Simulation summary

Q: What does LDA give for Pb3Sn3Se4S2 (space group P1, #1) (remark: doubtful: the gap is so narrow that the bands may be inverted)?
A: The m_e* is 0.23 m0.